Simulation summary

[r2SCAN+rVV10 with HSE06 band edges] Zn2CaSb2 in P-3m1, point defect Ca(Zn), in the growth that favours it most: defect formation energy ΔH_D,q (q = 0, E_F = E_V) = 1.08 eV